Crystal	Space group	Method	Remark	Result
ZrSe<sub>2</sub>(0001) [P-3m1] deposited on ZnO(0001)B [P6<sub>3</sub>mc], lattice match 2	-	r²SCAN+rVV10	-	work of separation W<sub>sep</sub> 0.637 J/m²; shortest film–substrate distance 2.37 Å
GeSe(100) [Pnma]/TeO<sub>2</sub>(110) [P4<sub>1</sub>2<sub>1</sub>2], lattice match 2	-	r²SCAN+rVV10 with HSE06 band edges	-	valence band offset E<sub>v</sub>(GeSe) − E<sub>v</sub>(TeO<sub>2</sub>) 1.23 eV; conduction band offset E<sub>c</sub>(GeSe) − E<sub>c</sub>(TeO<sub>2</sub>) -1.56 eV
Tl(0001)/monolayer MoSSe (S side down)	-	r²SCAN+rVV10	-	energy per unit area to separate the interface into unrelaxed slabs 0.515 J/m²; sheet-to-surface distance 3.04 Å; contact work function 3.58 eV; vacuum level shift on adding the 2D layer 0.310 eV
P63/mmc Mg(0001) on R-3m RbSmO2(0001)	-	r²SCAN+rVV10	this method failed a lab check: work of separation	work of separation W<sub>sep</sub> 0.223 J/m²
In<sub>0.1875</sub>Al<sub>0.6875</sub>Ga<sub>0.125</sub>As–InAlAs (In fraction 0.8125) heterointerface (substrate: InP(001))	-	HSE06 + SOC	-	conduction band offset E<sub>c</sub>(In<sub>0.8125</sub>Al<sub>0.1875</sub>As) − E<sub>c</sub>(In<sub>0.1875</sub>Al<sub>0.6875</sub>Ga<sub>0.125</sub>As) -0.705 eV; valence band offset E<sub>v</sub>(In<sub>0.1875</sub>Al<sub>0.6875</sub>Ga<sub>0.125</sub>As) − E<sub>v</sub>(In<sub>0.8125</sub>Al<sub>0.1875</sub>As) -0.246 eV; theoretical E<sub>g</sub>(In<sub>0.1875</sub>Al<sub>0.6875</sub>Ga<sub>0.125</sub>As) 1.70 eV; theoretical E<sub>g</sub>(In<sub>0.8125</sub>Al<sub>0.1875</sub>As) 0.751 eV
P4mm BaTiO3(100) on I4/mmm Rb2HgO2(001)	-	r²SCAN+rVV10 with HSE06 band edges	-	valence band offset E<sub>v</sub>(BaTiO<sub>3</sub>) − E<sub>v</sub>(Rb<sub>2</sub>HgO<sub>2</sub>) 0.944 eV; conduction band offset E<sub>c</sub>(BaTiO<sub>3</sub>) − E<sub>c</sub>(Rb<sub>2</sub>HgO<sub>2</sub>) 0.836 eV
orthorhombic MgZn<sub>2</sub>S<sub>3</sub>	Cmc2<sub>1</sub>	r²SCAN+rVV10	-	total magnetic moment per atom 0.0 Bohr magnetons per atom
P41212 SiO2(101) on R-3m B(10-11)	-	r²SCAN+rVV10 with HSE06 band edges	-	valence band offset E<sub>v</sub>(SiO<sub>2</sub>) − E<sub>v</sub>(B) -6.06 eV; conduction band offset E<sub>c</sub>(SiO<sub>2</sub>) − E<sub>c</sub>(B) -0.559 eV